(0001)-oriented In₆Ag₂Ni surface (No. 164), slab: large; r2SCAN; *COOH adsorption energy ΔE from r2SCAN -0.34 eV; *HCOO adsorption energy ΔE from r2SCAN -1.37 eV; E_ads(COOH) − E_ads(HCOO) (r2SCAN) 1.030 eV
Al₂In₂PtPd₇ (No. 6); r2SCAN; magnetization M 0.00 μB/atom